Simulation summary

Task: estimate the r2SCAN+rVV10 result for Ni6VNb [No. 187] (remark: doubtful: it includes the strain energy of another functional's geometry).
Answer: mixing energy relative to VNi3 and NbNi3 in the P63/mmc structure 18.21 meV/atom